Calculated properties

| compound | space group | case | theory | remark | magnetization M [μB per atom] |
|---|---|---|---|---|---|
| ScCr2Te4(001) | C2/m | 18.4 Å thick film | TASK | - | 1.0 |
| Fe4Co8Si3Ge | Pm-3m | - | MS2 | - | 1.5 |
| NdAgSn | P6_3mc | - | MS1 | - | 1.1 |
| Mn2SnF6 | P-31m | - | hybrid DFT (HSE06) | - | 1.1 |
| GdB2 | P6/mmm | (11-20) surface, 4.9 Å film | hybrid DFT (HSE06) | - | 2.3 |
| NiBi2O6(001) | P4_2/mnm | 14.7 Å thick film | DFT-PBEsol | - | 0.1 |
| Pd8NiPt3 | P1 | - | DFT-PBEsol | - | 0.3 |
| V2Pd3(001) | Cmcm | 6.5 Å thick film | DFT-PBEsol | doubtful | 0.2 |